{"formula": "BaGeSi3O9", "sg": "P-6c2, no. 188", "case": "free carriers (electrons)", "xc": "r2SCAN + spin-orbit coupling", "thermopower S with 1e+18 carriers/cm³ at 300 K [μV K⁻¹]": -417, "thermopower S with 1e+19 carriers/cm³ at 300 K [μV K⁻¹]": -225, "thermopower S with 1e+20 carriers/cm³ at 300 K [μV K⁻¹]": -73}
{"formula": "zirconium diselenide", "sg": "P63mc, no. 186", "case": "p-type carriers", "xc": "HSE06 + spin-orbit coupling", "thermopower S with 1e+18 carriers/cm³ at 300 K [μV K⁻¹]": 443, "thermopower S with 1e+19 carriers/cm³ at 300 K [μV K⁻¹]": 257, "thermopower S with 1e+20 carriers/cm³ at 300 K [μV K⁻¹]": 111, "thermopower S with 1e+21 carriers/cm³ at 300 K [μV K⁻¹]": 27}